Formula	Symmetry	System	Method	Remark	Result
AlPtMo5Ti	Pmm2, no. 25	-	WC	-	D(E) averaged from about 0.4 eV below to about 0.4 eV above EF 0.972 states/eV per atom
Co(0001)	P6/mmm, no. 191	8.8 Å thick film	PBEsol	doubtful	magnetocrystalline anisotropy energy (positive for an easy axis) -0.057 meV/atom; MAE per unit area of the film (positive for easy axis) -0.762 mJ/m²